Computed values

compound  space group  system  functional  result
CaZrO$_{3}$  No. 161  (11$\bar{2}$0) surface plane, 5.6 Å thick layer  MACE-MPA-0+D3(BJ) (machine-learned potential)  specific surface energy 1.3 J/m2
MgScNi  No. 123  -  PBEsol  wavenumber of the lowest-lying optical phonon at the Brillouin zone centre (negative if imaginary) 95.24 cm^-1